{"formula": "GaN2Sc", "sg": "Cm", "xc": "RPA@r²SCAN", "formation energy per atom [eV/atom]": -1.1}
{"formula": "AlCoPtZr", "sg": "F-43m", "xc": "RPA@PBEsol", "remark": "not the ground state; doubtful: it includes the strain energy of another functional's geometry", "formation energy per atom [eV/atom]": -0.7}